tetragonal Co5PbGe [P4/mmm] | LDA | net magnetic moment μ: 0.6 μB/atom
orthorhombic Ag9Zn [Pmmm] | PET-MAD-S 1.6 (machine-learned potential) (remark: without LO-TO splitting) | highest-frequency Γ mode without LO–TO splitting: 159 cm^-1
trigonal Sc2Te [P-3m1] | r2SCAN+rVV10 | calculated density: 4.613 g/cc | avg. NN distance r_NN: 2.979 Å | a-axis length: 3.805 Å | c-axis lattice parameter: 18.73 Å | avg. NN distance at the Te site (6 neighbors): 2.903 Å
orthorhombic sulfur dioxide [Aea2] | r2SCANh | computed E_g (direct): 4.526 eV
cubic NpIn3 [Pm-3m] | SevenNet-l3i5 (machine-learned potential) | enthalpy of formation: 0.0 eV per atom
CsNa2AsSe4 [I-42m] | LDA | enthalpy of formation: -0.7 eV per atom
hexagonal Co2BC [P-6m2] | SevenNet-l3i5 (machine-learned potential) | C44: 170.6 GPa | Poisson's ratio (Hill): 0.376 | longitudinal sound velocity v_l (polycrystalline): 9.055 km/s | polycrystalline shear wave velocity: 4.035 km/s | θ_D^el: 676.3 K
NbTa2W8 [C2/m] | r2SCAN | K_0: 284 GPa